Within DFT-r2SCAN, InGa4AlAs6 (P3m1, #156) is found to have a ΔEf of -0.4 eV/atom. YAlN2 (P4/mmm, #123) (at 3 GPa) was studied in DFT (LDA), where its Voigt–Reuss–Hill shear modulus equals 153.8 GPa, its polycrystalline Young's modulus (Hill) equals 370.6 GPa, its elastic constant C11 equals 414.3 GPa, its elastic constant C12 equals 96.39 GPa and its elastic constant C13 equals 112.3 GPa. InGaAsSb (R3m, #160) was studied in DFT-PBE, where its ΔEf equals -0.1 eV/atom. Mn3IrAl3Sn (P-6m2, #187) (-2.4% biaxial strain in the (0001) plane, other dimensions held) was studied in DFT-PBE (remark: doubtful), where its DOS within ~0.2 eV of EF equals 0.636 states/eV per atom and its degree of spin polarisation around EF equals 4.89 %. GdRh5 (P6/mmm, #191) (on the lattice of GdCo5) was studied in r2SCAN+rVV10, where its DOS within ~0.2 eV of EF equals 0.799 states/eV per atom and its degree of spin polarisation around EF equals 2.83 %. Within DFT (LDA), MgZnO2 (Cmmm) (started as Cmmm (form 1)) (remark: without LO-TO splitting) is found to have an ω_max(Γ) of 615 1/cm. Within GFN1-xTB (tight binding), WZ aluminium arsenide (-1.2% uniaxial strain along [11-20]) is found to have an E(ε) − E(0) of 0.769 meV atom⁻¹ and a tension-positive uniaxial stress of -0.977 GPa. Within DFT-PBE, AlB5N6 (P3m1, #156) (-1% uniaxial strain along [1-100]) is found to have a volume per atom of 7 A^3/atom. Ge4SSe7 (C2, #5) was studied in PET-OMat-S+D3(BJ) (machine-learned potential) (remark: doubtful: it relaxed to a cell whose proportions differ from the given one's by over 8%), where its Voigt–Reuss–Hill shear modulus equals 15.85 GPa, its polycrystalline Young's modulus (Hill) equals 38.18 GPa, its Poisson's ratio νH in the Hill approximation equals 0.205, its longitudinal wave velocity of the polycrystalline aggregate equals 3.008 km/s, its speed of sound (shear waves, polycrystal) equals 1.833 km/s and its Debye temperature (elastic) equals 204.3 K. In2BSb3 (P-3m1) (+2% biaxial strain in the (11-20) plane) was studied in DFT-PBEsol, where its volume per atom equals 24 A^3/atom. NaNbS3 (R3c, #161) was studied in MACE-MPA-0+D3(BJ) (machine-learned potential), where its ΔEf equals -1.0 eV/atom. Within revPBE, LaRh3B (Pm-3m, #221) (+0.75% uniaxial strain along [001]) is found to have a DOS within ~0.2 eV of EF of 0.783 states/eV per atom, an E(ε) − E(0) of 0.603 meV atom⁻¹ and a tension-positive uniaxial stress of 1.575 GPa.